Computed values

## hexagonal Os2La2I (P63/mmc, No. 194)
r2SCAN+rVV10 results
net spin moment: 0.0 μB per atom

## tetragonal Au2PbCl8 (I422, No. 97)
r2SCAN+rVV10 results
net spin moment: 0.0 μB per atom